At the r2SCAN level, CrPt6Al in P4/mmm (on the lattice of CrPt6In) shows a DOS within ~0.2 eV of EF of 1.053 states/eV per atom, a spin polarization near EF of 38.36 % and a highest spin magnetic moment among all atomic sites of 3.402 μ_B. According to r²SCAN+SOC, the Sr-Ag-Al compound SrAgAl in P-62m, No. 189 has a DOS within ~0.2 eV of EF of 0.518 states/eV per atom. According to PBEsol, the Mg-La-Fe compound MgLaFe in C2/m, No. 12 (at 2 GPa) has a DOS within ~0.2 eV of EF of 0.978 states/eV per atom. According to PBEsol+SOC, indium selenide (In3Se) in R-3m, No. 166 has a DOS within ~0.2 eV of EF of 0.397 states/eV per atom and an average vF of 8.871 10⁵ m/s. At the r2SCAN level, the Mo-Cr-Pt compound MoCrPt6 in P4/mmm, No. 123 shows a DOS within ~0.2 eV of EF of 0.774 states/eV per atom, a spin polarization near EF of 48.31 % and a highest spin magnetic moment among all atomic sites of 3.543 μ_B. According to HISS, Ru4NiCu5 in P3m1 has a DOS within ~0.2 eV of EF of 0.603 states/eV per atom. At the GAM level, B1 InP shows a DOS within ~0.2 eV of EF of 0.584 states/eV per atom and an average vF of 6.023 10⁵ m/s. According to WC, Mg2Au2Ga in Immm has a DOS within ~0.2 eV of EF of 0.279 states/eV per atom.